{"formula": "orthorhombic Ag₄ZnGa", "sg": "No. 62", "xc": "r2SCAN", "zz component of the Zn electric-field-gradient tensor in its principal axis system [×10²¹ V/m²]": 3.05, "EFG asymmetry parameter η at the Zn site": 0.50, "Zn NQCC (absolute value) [MHz]": 9.01, "maximum zinc nuclear quadrupole resonance (NQR) frequency [MHz]": 2.59, "zz component of the Ga electric-field-gradient tensor in its principal axis system [×10²¹ V/m²]": 4.88, "EFG asymmetry parameter η at the Ga site": 0.44}
{"formula": "monoclinic Zr₂CuZn₂", "sg": "No. 12", "xc": "r2SCAN", "zz component of the Cu electric-field-gradient tensor in its principal axis system [×10²¹ V/m²]": 5.08, "EFG asymmetry parameter η at the Cu site": 0.42, "Cu NQCC (absolute value) [MHz]": 27.0, "maximum copper nuclear quadrupole resonance (NQR) frequency [MHz]": 13.9}